Computed values

When a neutral missing Sn atom (site 1 of 3) in Sn4Pt3RhCa2 [P-4m2] (30 atoms per supercell, pure elements as reference) is calculated with r²SCAN+SOC (remark: doubtful: it includes the strain energy of another functional's geometry), the defect formation enthalpy ΔHf is 1.64 eV.
We ran r²SCAN+D3(BJ) on substitutional P on the S site (next to 1 Hf and 2 Zr) in Zr3HfS4Se4 [P3] (1 out of 12) (remark: doubtful) and found that its energy of substitution is 2.75 eV.
When VMoC2 [P-3m1] is calculated with DFT-PBEsol, the density of electronic states g(E) within roughly 0.2 eV on either side of the Fermi level is 0.725 states/eV per atom and the Fermi-surface average of vF is 3.106 10⁵ m/s.
When PdBa2Se [R-3m] is calculated with mBEEF, the conduction-band effective mass is 0.36 m_0.
We ran DFT (r2SCAN) on TiVCrMn [P4mm] (remark: doubtful: the cells may be in different spin or electronic states, so their differences needn't come from the stated change) and found that its minimum atomic pair distance r_min is 2.480 Å.
When Nb substituting for Ta in TaMnPt2 [I4/mmm] (1 in 9) is calculated with DFT-PBEsol, the density of electronic states g(E) within roughly 0.4 eV on either side of the Fermi level is 0.616 states/eV per atom, the spin polarization ratio near the Fermi energy is -19.05 %, the cell spin magnetic moment is 24.34 μ_B and the maximum local spin moment is 2.871 μ_B.
We ran DFT-PBEsol on the (101) surface plane of Nb2TaO6 [P4_2/mnm] (d_slab = 8.6 Å) and found that its WF is 4.27 eV.
We ran DFT-PBEsol on substitutional vanadium on the Ti site in FeTiBa2O6 [Fm-3m] (1 out of 4) (remark: doubtful) and found that its energy of substitution is 1.75 eV.